Calculations on an isolated Ir adatom on W(110) (unreacted with the surface) with PBEsol (remark: the same calculation in r2SCAN+rVV10 missed its lab check) yield an atomic binding energy to the surface, referenced to the atom in vacuum (positive if bound) of 8.42 eV.
With harmonic transition-state theory on r2SCAN+rVV10//rev-vdW-DF2, we obtain for the reaction CH3OH* → CH2OH* + H* on Co/Si-terminated CoSi2(110) (remark: the same calculation in rev-vdW-DF2 missed its lab check on barriers) a log₁₀ of the forward rate constant kf (s⁻¹) at 200 °C of 1.5, a log₁₀ of the forward rate constant kf (s⁻¹) at 300 °C of 3.3, a log₁₀ of the forward rate constant kf (s⁻¹) at 400 °C of 4.6, a lg(k_rev/s⁻¹) at 300 °C, site-normalised, unit coverages of 3.0 and a log₁₀ of the surface reaction probability per collision from the gas phase at 300 °C of -6.5.
Calculations on diffusion of interstitial Au in 2H-aluminum nitride (path: the lowest for long-range travel within one plane, charge -1) with PBEsol (remark: not checked against measurements) yield an activation energy for migration of 0.49 eV.
With B3LYP-D4/C-PCM, we obtain for the fifth transition state in the aqueous cleavage of the Si-O bond of Si(NH2)3-OSiH3 (a cluster model of silicon oxynitride) by water (3 further explicit waters, in pure water, associative path; at this point: Si-O breaks) a Si–O distance to the leaving group of 2.478 Å and an imag. freq. (abs. value) of 129 cm-1.
With TASK, we obtain for H interstitial (H_i) near the interface, m-ZrO2(001) on a-SiO2 (6.3 Å into the amorphous SiO2 from interface 1, bonded to 1 O at charge +1, bonded to 1 Si at charge -1) (remark: one site in one model; a metastable level in HSE06; the same calculation in HSE06 missed its lab check) an E(+1/0) − Ev, m-ZrO2 of 4.00 eV.
Calculations on a Cl atom (in Cl3Si; bonded to Si, and to Al of the surface) of reacted SiCl4 (split into Cl3Si (on Al and O) and Cl (on Al)) on clean (0001)-oriented α-Al2O3 surface (coverage 0.73 per nm²) with r2SCAN ΔSCF on r2SCAN+rVV10 geometries (remark: its lab check passed, but had no case like this; other products may be lower) yield a Cl 2p3/2 BE (vs. E_vac of the adsorbate-free surface, one-point calibration to experiment) of 205.86 eV.
Calculations on the gas-phase reaction Ti(OMe)4(NMe3) → Ti(OMe)4 + NMe3 with a collision-limit estimate on CCSD(T)//PBE0-D3(BJ) (remark: not checked against measurements) yield an upper limit of log10 k∞ (k∞ in s⁻¹) at 200 °C of 11.1 and an upper limit of log10 k∞ (k∞ in s⁻¹) at 300 °C of 12.4.
Calculations on bis(tert-butylimido)bis(dimethylamido)molybdenum adsorbed on a full inhibitor layer of butanal (bound by butanal → C4H7O* + ½ H2; 5.9 per nm²) on clean (110) facet of Mo (1.54 nm² cell) with r2SCAN+rVV10 (remark: not checked against measurements) yield a non-dissociative adsorption energy (negative if bound) of -0.70 eV.
With r2SCAN, we obtain for an O atom (bonded to 3 Ga at 1.91 to 2.01 Å) in Ga2O3 in the amorphous state (defect-free, quenched sample 3) (remark: such values missed their lab check; a learned potential made the glass) a C_Q(¹⁷O) of 5.06 MHz and an electric field gradient asymmetry parameter of 0.67.
Calculations on atomic N adsorbed on Co/Si-terminated CoSi(100) precovered with 9.4 SiCl per nm² (1.17 nm² cell) with r2SCAN+rVV10//rev-vdW-DF2 (remark: the same calculation in rev-vdW-DF2 missed its lab check on clean surfaces; the slab's lower magnetic state isn't used) yield a formation energy (reference species: NH3(g), H2(g)) of 1.56 eV.
Calculations on an O atom (bonded to 2 In and 1 Ga; 3.81 Å from the defect) at an O vacancy holding one H (charge -1; as H on metal; the missing O was bonded to 1 In, 1 Ga and 1 Zn; nearest metals In at 1.5 Å, Ga at 1.7 Å, Zn at 1.9 Å, Zn at 3.4 Å and Zn at 3.4 Å) in amorphous InGaZnO4 of low density (5.24 g/cm³) with HSE06 on r2SCAN geometries (remark: such values missed their lab check; a learned potential made the glass; metals trap two of the electrons, and in HSE06 such forms are almost never as stable as charge +1) yield a C_Q(¹⁷O) of 5.67 MHz.
Calculations on gaseous IrBr4 (name: iridium tetrabromide) with ωB97M-V//ωB97X-D3(BJ) (remark: not checked against measurements; a ground state's spin is unsure) yield an adiabatic IP of 8.90 eV and an electron affinity E(optimized neutral) − E(optimized anion) of 4.58 eV.